formula & space group & case & method & remark & result \\
\hline
a-InGaZnO (In:Ga:Zn = 4:2:3) & - & O atom (bonded to 1 Ga and 2 Zn; 3.69 Å from the defect) at interstitial H (charge -1; as a hydroxyl; nearest metals Zn at 2.4 Å, Zn at 2.4 Å, Ga at 2.5 Å, Zn at 2.6 Å and Ga at 2.8 Å) & r2SCAN meta-GGA & not checked against measurements; a learned potential made the glass; it may ionize in a larger cell; metals trap two of the electrons, and in HSE06 such forms are almost never as stable as charge +1; without the cell's charged background, about 0.2 eV higher per unit of positive charge; with the core hole its sign may differ & initial-state O 1s binding-energy shift (relative to its element's mean in the defect-free film) -0.45 eV; initial-state O 1s binding-energy shift (relative to the same atom without the defect) -0.04 eV \\
diamond cubic Si & Fd-3m & B on Si's site next to interstitial F, charge 0, C1 but nearly Cs symmetry, local vibrational mode: the highest of 4, mainly a stretch of Si-B & r2SCAN meta-GGA & - & harmonic wavenumber 682 cm-1; harmonic wavenumber (64-site cell, one k-point) 664 cm-1; harmonic wavenumber (¹⁰B in place of ¹¹B at the defect's B) 709 cm-1; harmonic wavenumber (³⁰Si in place of ²⁸Si at a Si 1.77 Å from the defect's F) 679 cm-1 \\